Simulation summary

PBE run on MgZn₃O₄ [Amm2] (remark: doubtful) finished: ε∞ (isotropic average) = 4.149, n_avg (long-wavelength limit, mean over directions) = 2.037
LDA run on defect chalcopyrite CdIn₂Te₄ [I4̄] (remark: doubtful) finished: ε∞ (isotropic average) = 11.05, n_avg (long-wavelength limit, mean over directions) = 3.324
PBE run on CdZnTe2 [P-4m2], -0.8% uniaxial strain along [001] (remark: doubtful) finished: ε∞ (isotropic average) = 9.567, n_avg (long-wavelength limit, mean over directions) = 3.093
PBE run on YSc₂InN₄ [P2/m], +1% uniaxial strain along [001] (remark: doubtful) finished: ε∞ (isotropic average) = 10.19, n_avg (long-wavelength limit, mean over directions) = 3.193